Cl in place of one Ni atom 4.3 Å below the Al-terminated NiAl(100) surface
functional: rev-vdW-DF2
remark: this method missed its lab check on pure metals; the clean slab may be magnetic
substitution energy (Cl taken from gaseous HCl minus ½ H2, Ni returned to ferromagnetic solid Ni): 3.90 eV

one zinc atom incorporated on the titanium sublattice of Al$_{3}$Ti at 1.3 Å below the aluminum-terminated (110) face, off-site relaxation of Zn
functional: RPBE on rescaled rev-vdW-DF2 geometries
remark: the same calculation in rev-vdW-DF2 missed its lab check on pure metals
substitution energy (Zn taken from solid Zn, Ti returned to solid Ti): 1.58 eV
segregation energy (from the like site 4.0 Å deep, negative if this site is favored): -0.09 eV

Pt in place of one Mo atom 4.4 Å below the Mo(110) surface
functional: r2SCAN+rVV10 on rescaled rev-vdW-DF2 geometries
remark: the same calculation in rev-vdW-DF2 missed its lab check on pure metals
substitution energy (Pt taken from solid Pt, Mo returned to solid Mo): 0.34 eV

Pt substituting for one Al atom in the outermost atomic layer of Al-terminated θ-CuAl$_{2}$(001), off-site relaxation of Pt
functional: RPBE on rescaled rev-vdW-DF2 geometries
remark: the same calculation in rev-vdW-DF2 missed its lab check on pure metals
substitution energy (Pt taken from solid Pt, Al returned to solid Al): -1.19 eV
segregation energy (from the like site 4.7 Å deep, negative if this site is favored): -0.16 eV

Ru incorporated at one Si lattice site in the surface plane of NiSi(111) with mixed Ni–Si termination, axis convention b < a < c, Ru relaxes away from the substitutional site
functional: r2SCAN+rVV10 on rescaled rev-vdW-DF2 geometries
remark: the same calculation in rev-vdW-DF2 missed its lab check on pure metals; a whole plane shifted sideways, so it may depend on the slab's size; metastable, as a structure with a displaced host atom lies lower
substitution energy (Ru taken from solid Ru, Si returned to solid Si): 1.82 eV
segregation energy (from the like site 4.9 Å deep, negative if this site is favored): -0.73 eV

one Zn atom in Rh(100) (substitutional site, top surface layer)
functional: r2SCAN+rVV10 on rescaled rev-vdW-DF2 geometries
remark: the same calculation in rev-vdW-DF2 missed its lab check on pure metals
substitution energy (Zn taken from solid Zn, Rh returned to solid Rh): -1.14 eV
segregation energy (from the like site 3.7 Å deep, negative if this site is favored): -0.71 eV

Sb in place of one Co atom in the top plane of the ferromagnetic Co(0001) surface
functional: r2SCAN+rVV10 on rescaled rev-vdW-DF2 geometries
remark: the same calculation in rev-vdW-DF2 missed its lab check on pure metals
substitution energy (Sb taken from gaseous SbH3 minus 3/2 H2, Co returned to ferromagnetic solid Co): -2.82 eV
segregation energy (from the like site 4.0 Å deep, negative if this site is favored): -2.41 eV

Si-terminated tetragonal MoSi$_{2}$(112) with one Mo atom 5.0 Å below the surface replaced by Ni
functional: RPBE on rescaled rev-vdW-DF2 geometries
remark: the same calculation in rev-vdW-DF2 missed its lab check on pure metals
substitution energy (Ni taken from ferromagnetic solid Ni, Mo returned to solid Mo): 1.80 eV

substitutional P at the Ti site 1.3 Å below the Al-terminated γ-TiAl(110) surface, Miller indices refer to the four-atom cell
functional: BEEF-vdW on rescaled rev-vdW-DF2 geometries
remark: the same calculation in rev-vdW-DF2 missed its lab check on pure metals
substitution energy (P taken from gaseous PH3 minus 3/2 H2, Ti returned to solid Ti): -0.50 eV
segregation energy (from the like site 4.2 Å deep, negative if this site is favored): -0.24 eV

single F-for-Si substitution 4.4 Å under the mixed Co–Si termination of CoSi(100)
functional: r2SCAN+rVV10 on rescaled rev-vdW-DF2 geometries
remark: the same calculation in rev-vdW-DF2 missed its lab check on pure metals; the slab may have a lower magnetic state; the clean slab may be magnetic
substitution energy (F taken from gaseous HF minus ½ H2, Si returned to solid Si): 4.67 eV

one rhodium atom incorporated on the cobalt sublattice of CoSi$_{2}$ at 0.7 Å below the silicon-terminated (111) face
functional: r2SCAN+rVV10 on rescaled rev-vdW-DF2 geometries
remark: the same calculation in rev-vdW-DF2 missed its lab check on pure metals; the thin clean slab is slightly more stable with its upper planes slid
substitution energy (Rh taken from solid Rh, Co returned to ferromagnetic solid Co): -0.56 eV
segregation energy (from the like site 3.8 Å deep, negative if this site is favored): -0.40 eV

Cu atom occupying an Ti site in amorphous Ti$_{42}$Si$_{8}$N$_{50}$, averaged over the different sites
functional: RPBE on r2SCAN geometries
remark: not checked against measurements; a learned potential made the glass
substitution energy (against bulk Cu and bulk Ti): 2.53 eV

Ni in place of one Ta atom 3.3 Å below the Si-terminated TaSi2(10-12) surface
functional: r2SCAN+rVV10 on rescaled rev-vdW-DF2 geometries
remark: the same calculation in rev-vdW-DF2 missed its lab check on pure metals
substitution energy (Ni taken from ferromagnetic solid Ni, Ta returned to solid Ta): 1.96 eV
segregation energy (from the like site 4.2 Å deep, negative if this site is favored): -0.70 eV

V on Ti's site in amorphous Ti42C17N41, mean over sites
functional: r2SCAN
remark: not checked against measurements; a learned potential made the glass
substitution energy (against bulk V and bulk Ti): 1.11 eV

Cl in place of one Al atom 2.8 Å below the Al-terminated RuAl(100) surface
functional: r2SCAN+rVV10 on rescaled rev-vdW-DF2 geometries
remark: the same calculation in rev-vdW-DF2 missed its lab check on pure metals
substitution energy (Cl taken from gaseous HCl minus ½ H2, Al returned to solid Al): 4.99 eV
segregation energy (from the like site 5.8 Å deep, negative if this site is favored): -0.27 eV

I in place of one Si atom 3.0 Å below the Si-terminated NiSi2(111) surface
functional: RPBE on rescaled rev-vdW-DF2 geometries
remark: the same calculation in rev-vdW-DF2 missed its lab check on pure metals; a whole plane shifted sideways, so it may depend on the slab's size
substitution energy (I taken from gaseous HI minus ½ H2, Si returned to solid Si): 4.26 eV
segregation energy (from the like site 4.6 Å deep, negative if this site is favored): -0.10 eV

Mo_Al in CoAl(110) (Al/Co-terminated, site depth 2.1 Å)
functional: r2SCAN+rVV10 on rescaled rev-vdW-DF2 geometries
remark: the same calculation in rev-vdW-DF2 missed its lab check on pure metals; the slab may have a lower magnetic state
substitution energy (Mo taken from solid Mo, Al returned to solid Al): 1.36 eV
segregation energy (from the like site 4.1 Å deep, negative if this site is favored): -0.67 eV

substitutional Pt on the Si site 3.1 Å below the Ni-terminated δ-Ni$_{2}$Si(100) surface, b < a < c setting
functional: r2SCAN+rVV10 on rescaled rev-vdW-DF2 geometries
remark: the same calculation in rev-vdW-DF2 missed its lab check on pure metals; the clean slab may be magnetic; a whole plane shifted sideways, so it may depend on the slab's size
substitution energy (Pt taken from solid Pt, Si returned to solid Si): 2.25 eV

substitutional Hf on one Al site 5.3 Å below the Al-terminated Al$_{3}$Ta(110) surface
functional: rev-vdW-DF2
remark: this method missed its lab check on pure metals
substitution energy (Hf taken from solid Hf, Al returned to solid Al): 1.25 eV

CsCl-type RuSi(110) slab with one Pt-for-Ru substitution 4.2 Å below its Ru/Si-terminated surface
functional: rev-vdW-DF2
remark: this method missed its lab check on pure metals
substitution energy (Pt taken from solid Pt, Ru returned to solid Ru): 0.64 eV

one Ge atom in W(100) (substitutional site, top surface layer)
functional: r2SCAN+rVV10 on rescaled rev-vdW-DF2 geometries
remark: the same calculation in rev-vdW-DF2 missed its lab check on pure metals
substitution energy (Ge taken from solid Ge, W returned to solid W): -1.72 eV
segregation energy (from the like site 4.6 Å deep, negative if this site is favored): -3.25 eV

Mg in place of one Nb atom in the top plane of the Nb(110) surface
functional: rev-vdW-DF2
remark: this method missed its lab check on pure metals
substitution energy (Mg taken from solid Mg, Nb returned to solid Nb): -0.18 eV
segregation energy (from the like site 4.6 Å deep, negative if this site is favored): -1.01 eV

Rh_Al in IrAl(110) (Al/Ir-terminated, site depth 2.2 Å)
functional: RPBE on rescaled rev-vdW-DF2 geometries
remark: the same calculation in rev-vdW-DF2 missed its lab check on pure metals
substitution energy (Rh taken from solid Rh, Al returned to solid Al): 2.94 eV
segregation energy (from the like site 4.4 Å deep, negative if this site is favored): -0.35 eV

C_Si in TiSi(210) (Si/Ti-terminated, site depth 5.0 Å), axes b < c < a
functional: r2SCAN+rVV10 on rescaled rev-vdW-DF2 geometries
remark: the same calculation in rev-vdW-DF2 missed its lab check on pure metals
substitution energy (C taken from gaseous CH4 minus 2 H2, Si returned to solid Si): 3.15 eV

C in place of one Si atom 1.4 Å below the Si-terminated MnP-type RhSi(011) surface, axes b < a < c, C relaxes off the site
functional: r2SCAN+rVV10 on rescaled rev-vdW-DF2 geometries
remark: the same calculation in rev-vdW-DF2 missed its lab check on pure metals
substitution energy (C taken from gaseous CH4 minus 2 H2, Si returned to solid Si): 4.89 eV
segregation energy (from the like site 4.2 Å deep, negative if this site is favored): -0.39 eV

Si-terminated C54 TiSi$_{2}$(111) slab with Mo substituted at one Si site 4.4 Å below the surface, lattice constants ordered a < b < c
functional: rev-vdW-DF2
remark: this method missed its lab check on pure metals; the clean surface is partly reconstructed
substitution energy (Mo taken from solid Mo, Si returned to solid Si): 1.64 eV

Mo_Cu in Cu(110) (site depth 2.5 Å)
functional: r2SCAN+rVV10 on rescaled rev-vdW-DF2 geometries
remark: the same calculation in rev-vdW-DF2 missed its lab check on pure metals
substitution energy (Mo taken from solid Mo, Cu returned to solid Cu): 1.88 eV
segregation energy (from the like site 3.7 Å deep, negative if this site is favored): -0.01 eV

C in place of one Ru atom 4.2 Å below the Ru(0001) surface, C relaxes off the site
functional: rev-vdW-DF2
remark: this method missed its lab check on pure metals
substitution energy (C taken from gaseous CH4 minus 2 H2, Ru returned to solid Ru): 4.52 eV

S in place of one Mo atom 4.1 Å below the Si-terminated Mo3Si(110) surface
functional: r2SCAN+rVV10 on rescaled rev-vdW-DF2 geometries
remark: the same calculation in rev-vdW-DF2 missed its lab check on pure metals
substitution energy (S taken from gaseous H2S minus H2, Mo returned to solid Mo): 1.95 eV

one C atom in Pd(111) (substitutional site, top surface layer), off-site relaxation of C
functional: rev-vdW-DF2
remark: this method missed its lab check on pure metals
substitution energy (C taken from gaseous CH4 minus 2 H2, Pd returned to solid Pd): 2.16 eV
segregation energy (from the like site 4.5 Å deep, negative if this site is favored): -0.56 eV

one Cu-for-Si substitution 2.5 Å deep in tetragonal WSi$_{2}$(112) with Si termination
functional: rev-vdW-DF2
remark: this method missed its lab check on pure metals
substitution energy (Cu taken from solid Cu, Si returned to solid Si): 1.23 eV
segregation energy (from the like site 4.4 Å deep, negative if this site is favored): -0.30 eV

As in place of one N atom 2.4 Å below the N-terminated ε-TaN(10-11) surface
functional: rev-vdW-DF2
remark: this method missed its lab check on pure metals
substitution energy (As taken from gaseous AsH3 minus 3/2 H2, N returned to gaseous NH3 minus 3/2 H2): 4.44 eV
segregation energy (from the like site 4.8 Å deep, negative if this site is favored): -0.23 eV